DFT results

Q: What does DFT-HSE06 give for Ta6C5 (C2/m) ((001) biaxial strain, ε = +2%)?
A: The mean density of states in a window of roughly ±0.4 eV centred on E_F is 0.271 states/eV per atom, the total energy per atom referenced to zero strain is 16.11 meV/atom and the ⟨σ_∥⟩ (tension positive) is 10.56 GPa.

Task: estimate the DFT-r2SCAN result for cobalt digermanide (I4/mcm).
Answer: mean density of states in a window of roughly ±0.4 eV centred on E_F 0.420 states/eV per atom

Q: What does TM give for LaAgIn5 (P4/mmm)?
A: The mean density of states in a window of roughly ±0.4 eV centred on E_F is 0.429 states/eV per atom.

Q: What does DFT-r2SCAN give for YSc3Cu4Si4 (C2/m)?
A: The mean density of states in a window of roughly ±0.4 eV centred on E_F is 0.399 states/eV per atom and the highest phonon frequency at q = 0 for the cell used in the calculation is 368.9 cm⁻¹.